formula & case & method & remark & potential energy (relative to the slab at rest and the projectile far away) [eV] \\
\hline
(101) face of α-cristobalite SiO$_{2}$, hydroxylated with 4.9 single silanols per nm², then loaded with 4.9 HCl per nm² & one impact of a neutral 25 eV Ar atom, incident along the normal, aimed at a point 0.1 Å from the highest Si atom, on a line that passes 1.42 Å from Cl 2.3 Å above the top and 0.07 Å from H 0.8 Å above the top, slab at 0 K, at the moment of the greatest force on the projectile & r2SCAN+rVV10 on r2SCAN geometries & not checked against measurements; one trajectory, not a mean & 5.67 \\